At the HSE06 hybrid DFT level, MoV3CrGaO9 (P321) (remark: the magnetic order is undecided) shows a net magnetization of 0.00 μB per atom.